Calculated properties

crystal & system & functional & remark & ¹⁷O quadrupole coupling constant (C_Q) [MHz] \\
\hline
amorphous InGaZnO4 of low density (5.53 g/cm³) & O atom (bonded to 1 In and 3 Zn; to 2 In and 3 Zn without the defect; 3.66 Å from the defect) at an O vacancy (charge +2; the missing O was bonded to 1 In, 1 Ga and 1 Zn; nearest metals Ga at 2.0 Å, Zn at 2.1 Å, In at 2.3 Å, Ga at 2.6 Å and Ga at 3.3 Å) & HSE06 on r2SCAN geometries & such values missed their lab check; a learned potential made the glass; includes a lasting rearrangement of the glass & -4.05 \\